Formula; Space group; Method; Remark; Energy of mixing ΔE_mix (reference states: Ru2Te3 and V2Te3, both in space group R-3) [meV/atom]
Ru3Te6V; R-3, No. 148; AM05; doubtful: it includes the strain energy of another functional's geometry; -77.29